Calculated properties

crystal & symmetry & system & functional & remark & result \\
\hline
Ba$_{3}$PBi & P$\bar{6}$m2 & - & DFT-PBE & - & density 4.346 g/cm³; mean distance to the nearest neighbour 3.218 Å; lattice constant a 5.374 Å; lattice constant c 9.956 Å; mean distance from the Ba site to its first shell of neighbours 3.117 Å \\
Nb$_{4}$AsP$_{3}$ & Pmm2 & -1% biaxial strain in the (001) plane & PET-OMat-S (machine-learned potential) & - & energy relative to the unstrained cell 3.153 meV/atom; mean in-plane stress, positive in tension -3.228 GPa \\
HfZr$_{6}$RuN$_{8}$ & P2/m & - & DFT-PBE & - & density of states within about 0.4 eV of the Fermi level 0.329 states/eV per atom \\
SrCu$_{2}$O$_{2}$ & I4$_{1}$/amd & -1.6% biaxial strain in the (001) plane & DFT-PBE & without LO-TO splitting & top optical phonon 580 cm⁻¹ \\